DFT results

When InPd2Y2 (space group P4/mbm) is calculated with r2SCAN+rVV10, the electronic DOS in a window of about ±0.4 eV centered on the Fermi energy is 0.538 states/eV per atom.